lanthanum–cerium co-doped tetragonal HfO2 (P42/nmc), on 6.25% and 3.12% of cation sites respectively, with 1.56% of O sites vacant as compensation, stress-free, one quasi-random Hf29La2CeO63 cell / LDA (remark: the same calculation in r2SCAN+rVV10 missed its lab check; the tetragonal cell is distorted, and is tetragonal only on average) / orientationally averaged static dielectric constant, clamped cell 27.4 / smallest principal component of the clamped static dielectric tensor 24.5 / intermediate principal static dielectric constant at constant strain 27.2 / highest principal static relative permittivity at constant strain 30.6
cluster of 3 Rh atoms on a 1L h-BN sheet, lowest flat-lying form / r2SCAN+rVV10 / shortest Rh-Rh distance in the cluster 2.42 Å / min. distance to a surface nitrogen atom 2.20 Å / total Bader charge of the cluster 0.14 e / net spin magnetisation of the cluster by Hirshfeld partitioning 4.8 μ_B / adhesion energy of the cluster to the support, without cluster relaxation energy (positive = attractive) 1.65 eV
phosphorus-doped oxide (PSG) with 1 P per 8 Si (Si32P4O74 cell), reaction Si-O + H2 → Si-H + H-O of one molecule with one Si-O bond, at one 1.62 Å bond picked as typical, with the attacked Si bonded to 4 O, and the leaving O to 2 Si at an angle of 148° to the bond, at the transition state / r2SCAN+rVV10 (remark: the glass is a bond-switching model) / net Bader charge of the silicon atom under attack 3.20 e / Bader charge on the leaving O atom -1.52 e / Bader effective charge of the attacking H atom from the molecule -0.60 e / Bader charge on the transferred H atom 0.55 e
amorphous In-Ga-Zn oxide (In:Ga:Zn = 5:1:6), In atom (neighbours O at 2.05, 2.11, 2.15, 2.18 and 2.40 Å; nearest metal In at 2.99 Å; 2.79 Å from the defect) at an O vacancy holding two H (charge +1; as two H on metals; the missing O was bonded to 2 In and 1 Ga; nearest metals Ga at 1.7 Å, In at 2.1 Å, Zn at 3.1 Å, In at 3.3 Å and Zn at 3.3 Å) / r2SCAN (remark: a learned potential made the glass; the structure isn't a minimum in HSE06; this form is never the stable one in HSE06) / Ns↑ − Ns↓ in the atom's PAW sphere -0.002 electrons / α minus β p-electron population in the atom's PAW sphere -0.003 electrons / d-orbital spin population in the atom's PAW sphere 0.000 electrons
reaction [Fe(H2O)6]²⁺ + C6H5O7³⁻ ⇌ [Fe(C6H5O7)(H2O)3]⁻ + 3 H2O in aqueous solution, ligand, in any protonation state: citrate / r2SCAN-D4/SMD//B3LYP-D4 with 12 explicit outer waters (remark: the same calculation in ωB97M-V/SMD missed its lab check; the method's mean absolute error on like measurements is 1.9 log units) / base-10 logarithm of the binding constant K at 25 °C 13.1
amorphous Ta2O5 with 4.7 OH per nm², reaction O-H* + MoO2Cl2 → O-MoO2Cl* + HCl at a full inhibitor layer of bis(dimethylamino)dimethylsilane (bound by SiMe2(NMe2)2 + H* → SiC4H12N* + C2H7N; 3.1 per nm²), 1.27 nm² cell, gas at 10 Pa / transition-state theory on rev-vdW-DF2//r2SCAN+rVV10 (remark: not checked against measurements; an unconfirmed saddle; one patch of a glass that a learned potential made; the separated products may be too high; the slab has a lower form; with estimated vibrations) / log10(net TOF / s⁻¹) at 250 °C, without competing reactions -8.6 / log10(net TOF / s⁻¹) at 400 °C, without competing reactions -6.9 / log10(net TOF / s⁻¹) at 550 °C, without competing reactions -5.8
theta-Al2Cu in I4/mcm, Sn at the Al position (Sn_Al) / RPBE (remark: not checked against measurements) / P_min, lowest principal value of the elastic dipole tensor Pij (P > 0 for expansion) 4.5 eV / second-largest principal component of the elastic dipole tensor (positive if the defect expands the lattice) 5.3 eV / largest principal value of the elastic dipole tensor (positive for lattice expansion) 6.7 eV
InGaZnO4 quenched into the amorphous state at 270 K ps⁻¹, Ga atom (bonded to 4 O; 3.38 Å from the defect) at an O vacancy holding one H (charge +1; as H on metal; the missing O was bonded to 2 In, 1 Ga and 1 Zn; nearest metals In at 2.0 Å, Zn at 2.2 Å, In at 2.8 Å, Ga at 3.3 Å and Ga at 3.5 Å) / r2SCAN (remark: not checked against measurements; a learned potential made the glass; includes a lasting rearrangement of the glass; without the cell's charged background, about 0.2 eV higher per unit of positive charge; with the core hole its sign may differ) / initial-state Ga 1s core-level shift (CLS) from the mean Ga binding energy in the defect-free film 0.04 eV / initial-state Ga 1s core-level shift (CLS) from the same atom's binding energy in the pristine structure -0.06 eV
polar orthorhombic (Pca21) HfO2 with uncompensated vacancies on 1.56% of the O sites, (111) film at 0% biaxial strain, Hf32O63 cell, uniform polarization reversal with the polar and spacer layers swapping roles / r2SCAN+rVV10 (remark: not checked against measurements; another path to the same state is lower) / ferroelectric switching energy barrier 99.1 meV per formula unit
the Σ9 (221)[1-10] symmetric tilt grain boundary in bcc Mo / RPBE (remark: not checked against measurements) / work of separation 3.72 J/m2
amorphous In-Ga mixed oxide with a molar In-to-Ga ratio of 1:1, Ga atom (with a share of the trapped electrons; neighbours O at 1.86, 1.88 and 1.89 Å; nearest metal Ga at 2.45 Å; 1.58 Å from the defect) at an O vacancy (charge 0; the missing O was bonded to 1 In and 2 Ga; nearest metals Ga at 1.4 Å, Ga at 1.6 Å, In at 2.6 Å, In at 3.8 Å and In at 3.9 Å) / HSE06 ΔSCF on r2SCAN geometries (remark: not checked against measurements; a learned potential made the glass) / gallium 2p core-level binding energy minus its mean value in the film without defects -0.49 eV
O at an interstitial site in amorphous In-Ga oxide (In:Ga = 3:1 at. ratio), at a site where it rests at charge 0 as a peroxide ion, with O bonded to Ga at 2.04 Å, In at 2.14 Å, and O bonded to In at 2.16 Å, In at 2.32 Å, In at 2.40 Å, Fermi level at the conduction band minimum, against ½O2 / HSE06 (remark: a learned potential made the glass; not checked against measurements, and a related check on crystals missed; a single hole may be bound too weakly; one site in one model) / formation energy in charge state -1 1.03 eV
Hf(NEtMe)4 adsorbed on 4H-SiC(0001), with one OH on each top Si atom, coverage 0.56 per nm², intact / RPBE-D3//r2SCAN+rVV10 (remark: not checked against measurements; an idealized termination) / ΔE_ads (negative means binding) -0.72 eV
amorphous In-Ga-Zn-O (In:Ga:Zn = 2:1:2), Ga atom (bonded to 5 O at 1.87 to 2.04 Å), defect-free, quenched sample 2 / HSE06 on r2SCAN geometries (remark: such values missed their lab check; a learned potential made the glass) / ⁷¹Ga quadrupolar coupling constant C_Q 13.5 MHz
SiO2 (amorphous, low density), one He atom, at one cell's lowest site, centred 3.08 Å from the nearest atom of the undisturbed glass, closest contact He to O 3.09 Å / rev-vdW-DF2 on r2SCAN+rVV10 geometries (remark: not checked against measurements; the glass is a bond-switching model) / dissolution energy (referenced to the free gas, negative if favorable) -0.04 eV
loss of one Cl atom from adsorbed AlCl3 to the Al/Co-terminated CoAl(110) surface, leaving AlCl2* and Cl* / optB88-vdW//rev-vdW-DF2 (remark: this method puts whole depositions too far uphill) / ΔEr (each adsorbed species calculated separately) -0.30 eV
surface-bound Si(CH3)(N(C(CH3)(NCH3))(CH3)) on a (111)-oriented copper substrate / RPBE//rev-vdW-DF2 (remark: the same calculation in rev-vdW-DF2 missed its lab check) / formation energy ΔEf with respect to gaseous CH4, NH3, SiH4 and H2 6.17 eV
baddeleyite-type HfO2, vacancy on the Hf sublattice (V_Hf), charge -3, spin 1/2, about C1 symmetry, nucleus: Hf with 7 O at 1.91 to 2.30 Å, 2.09 Å from the atom with the most spin / HSE06 (remark: this charge is never the stable one) / site spin magnetisation (Voronoi-cell integration) -0.012 electrons / Ns↑ − Ns↓ in the atom's PAW sphere -0.001 electrons / d-orbital spin population in the atom's PAW sphere -0.012 electrons
HMe-amd adsorbed on Si-terminated MnP-type RhSi(011) (axes b < a < c), HMe-amd: N,N'-dimethylacetamidine / r2SCAN+rVV10//rev-vdW-DF2 (remark: the same calculation in rev-vdW-DF2 missed its lab check) / binding energy to the surface (negative if bound) -2.30 eV / formation energy E_f with respect to gaseous CH4, NH3 and H2 2.85 eV
amorphous In-Ga-Zn-O (In:Ga:Zn = 1:3:2), Zn atom (neighbours O at 1.96, 1.96, 2.11 and 2.28 Å; nearest metal Zn at 2.74 Å; 1.66 Å from the defect) at an O vacancy (charge +1; the missing O was bonded to 1 In, 1 Ga and 1 Zn; nearest metals Zn at 1.7 Å, Ga at 1.9 Å, In at 2.6 Å, Ga at 3.0 Å and Ga at 3.0 Å) / HSE06 on r2SCAN geometries (remark: a learned potential made the glass; this form is never the stable one in HSE06) / Ns↑ − Ns↓ in the atom's PAW sphere 0.033 electrons / α minus β p-electron population in the atom's PAW sphere 0.027 electrons / d-orbital spin population in the atom's PAW sphere 0.007 electrons
Al in Fm-3m, freestanding 0.69-nm-thick (111)-oriented thin film, 3 atomic layers, with 7.3 F atoms/nm² adsorbed in an ordered layer on the top face, 300 K, current along [1-21] / PBEsol on rescaled r2SCAN geometries (remark: not checked against measurements; partly reconstructed from the ideal cut) / ballistic conductance per unit width for a Fermi level shift of -0.2 eV 12.6 G₀/nm / ballistic conductance per unit width for a Fermi level shift of -0.1 eV 13.1 G₀/nm / ballistic conductance per unit width for a Fermi level shift of +0.1 eV 14.1 G₀/nm / ballistic conductance per unit width for a Fermi level shift of +0.2 eV 14.4 G₀/nm
amorphous In2O3, random atom, defect-free / r2SCAN ΔSCF (remark: not checked against measurements; a learned potential made the glass) / average In 3d chemical shift from the mean indium binding energy in the defect-free film (8 sites) -0.02 eV / shift in In 3d core-electron binding energy (ΔCEBE) from the In average of the film without defects, minimum of 8 sites -0.31 eV / maximum ΔEB(In 3d) over 8 sites, referenced to the mean for In in the defect-free film 0.24 eV / 1σ width of the In 3d core-level shift (CLS) distribution for 8 sites 0.19 eV / average O 1s chemical shift from the mean oxygen binding energy in the defect-free film (32 sites) 0.02 eV / shift in O 1s core-electron binding energy (ΔCEBE) from the O average of the film without defects, minimum of 32 sites -0.53 eV
the reaction Ir(EtCp)(cod)* → Ir(cod)* + (EtCp)* on Ir(111) precovered with 3.7 NH per nm², 1.61 nm² cell, cod: 1,5-cyclooctadiene / harmonic transition-state theory on optB88-vdW//rev-vdW-DF2 (remark: the same calculation in rev-vdW-DF2 missed its lab check on clean surfaces' barriers; the search may have missed a lower arrangement of the layer; any barrier to entering the layer is left out; the saddle is mainly another motion than the bond's breaking; may be too fast, as any rise to the separated fragments isn't counted) / log10(sr) at 300 °C, with sr the reactive sticking coefficient without blocking by the layer -5.1
Au_2 on clean distorted-cubic TaN(100), lowest form found, unreacted with the surface / RPBE (remark: the same calculation in r2SCAN+rVV10 missed its lab check; a soft, vacancy-free slab, unlike the real crystal) / energy released per atom when isolated adatoms aggregate into the cluster (positive if exothermic) 0.04 eV / energy to remove one atom from the cluster as an isolated adatom 0.09 eV / ΔE per atom relative to bulk metal 0.07 eV / binding energy per atom relative to free atoms (positive = bound) 2.38 eV
Al in place of one Si atom in the top plane of the Si-terminated tetragonal MoSi2(112) surface / r2SCAN+rVV10 on rescaled rev-vdW-DF2 geometries (remark: the same calculation in rev-vdW-DF2 missed its lab check on pure metals) / substitution energy of Al for Si relative to bulk Al and bulk Si -0.31 eV / E_seg (vs. equivalent site 4.4 Å deep, negative when this site is preferred) -0.42 eV
AlN(10-10) with OH and H coadsorbed one per site on all first-layer Al and N atoms respectively, band of the bend of OH bonded to Al (mixed with the Al-O stretch of OH bonded to Al; 6 modes per cell), 0.9 nm² cell / r2SCAN+rVV10 / intensity-weighted ⟨ν̃_harm⟩ 854 1/cm / harmonic frequency with H replaced by D 625 1/cm
the reaction RuO(dmbd)* → Ru(dmbd)* + O* on Ru(10-11), dmbd: 2,3-dimethylbutadiene / harmonic transition-state theory on rev-vdW-DF2 (remark: this method missed its lab check on barriers; the barrier may be far too high, as the path may not begin at the reactant's lowest pose) / log10 k_fwd (s⁻¹) at 200 °C 9.0 / log10 k_fwd (s⁻¹) at 300 °C 9.9 / log10 k_fwd (s⁻¹) at 400 °C 10.5 / log10 kb (s⁻¹ per site, unit coverages) at 300 °C 7.9
loss of OCH2CF3 from GaCl2(OCH2CF3) to give GaCl2 in the gas phase / B2GP-PLYP-D3(BJ)//ωB97X-D3(BJ) (remark: not checked against measurements) / bond dissociation energy (BDE) at 0 K 3.86 eV
beta-Ga2O3 in C2/m, P at the O position (P_O), threefold (two tetrahedral Ga neighbors) O site, charge +1, P relaxed off the site, no free-carrier scattering, 1e20 defects/cm³ / HSE06 (partly with r2SCAN force constants) + T-matrix and Boltzmann transport (remark: the same calculation in r2SCAN missed its lab check on dopants that give free carriers) / average phonon-defect relaxation rate 1/τ at 1.5 THz, mass mismatch only 0.017 ns⁻¹ / average phonon-defect relaxation rate 1/τ at 2 THz, mass mismatch only 0.065 ns⁻¹ / average phonon-defect relaxation rate 1/τ at 3 THz, mass mismatch only 0.29 ns⁻¹ / average phonon-defect relaxation rate 1/τ at 4 THz, mass mismatch only 1.1 ns⁻¹ / average phonon-defect relaxation rate 1/τ at 6 THz, mass mismatch only 17 ns⁻¹
amorphous Al2O3 surface model (OH coverage = 7.2 nm⁻²), band of the symmetric Si-C stretch of CH3 bonded to Si (mixed with the motion of the slab's own bonds; rock of CH3 bonded to Si; one mode per cell) at the reacting site after the step O-H* + SiMe3(NMe2) → O-SiMe3* + HNMe2, 1.1 nm² cell / PBEsol (remark: one small patch, and a learned potential made the glass; the product may have lower forms) / mean length of the bonds involved in the stretch 1.877 Å
cyclo-CCCH2CHCHCCH2CH adsorption structure on Rh(211) / optB88-vdW//rev-vdW-DF2 (remark: the same calculation in rev-vdW-DF2 missed its lab check) / formation energy relative to CH4(g) and H2(g) 7.88 eV
the aqueous equilibrium [Cu(H2O)4]⁺ + C3H4N2 ⇌ [Cu(C3H4N2)(H2O)2]⁺ + 2 H2O, ligand, in any protonation state: imidazole / ωB97M-V/SMD//B3LYP-D4 with 12 explicit outer waters (remark: this method missed its lab check; the method's mean absolute error on like measurements is 1.8 log units; a structure keeps a stray imaginary mode) / base-10 logarithm of the binding constant K at 25 °C 5.1 / standard free energy of reaction (ΔG°_r, 25 °C) -29.3 kJ mol⁻¹